AlN, interstitial Al, total magnetic moment 0 μB for q = +1 and 1 μB for q = 0 / DD-r²SCAN / (+/0) thermodynamic transition level above the valence band edge: 5.60 eV / (+/0) thermodynamic transition level below the conduction band edge: 1.05 eV
reaction of adsorbed Si2H6 with adsorbed Br to form adsorbed SiH3SiH2 and HBr on the Si-terminated (210) surface of HfSi (lattice constants b < c < a) / harmonic transition-state theory on r²SCAN+rVV10//rev-vdW-DF2 (remark: the same calculation in rev-vdW-DF2 missed its lab check on barriers; an adsorbate has partly split) / lg(kf/s⁻¹) at 200 °C, site-normalised, unit coverages: -5.2 / lg(kf/s⁻¹) at 300 °C, site-normalised, unit coverages: -2.0 / lg(kf/s⁻¹) at 400 °C, site-normalised, unit coverages: 0.3 / log10 of the reverse reaction rate per site in s⁻¹ at unit coverages and 300 °C: 8.4